DFT results

Pca2_1 Hf0.5Zr0.5O2(001) ferroelectric capacitor with RuAl(110) top and bottom electrodes in short circuit, 8 cation planes thick, ordered alloy, CsCl-type RuAl strained to the film, abrupt single-domain model, polarization referenced to cubic fluorite, 1/2 F added per outermost cation at the top interface, P pointing toward the top interface; r2SCAN+rVV10 (remark: not checked against measurements); polarisation along the film normal at mid-thickness as a proportion of its bulk value 108 %
(0001)-oriented wurtzite AlN between shorted (111)-oriented platinum electrodes, 8 cation planes thick, fcc Pt strained to fit the film, abrupt single-domain model, with 2/3 N added for each outermost cation at its top interface, polarized toward the top interface; r2SCAN+rVV10 (remark: not checked against measurements; an electrode reconstructed); polarisation along the film normal at mid-thickness as a proportion of its bulk value 100 %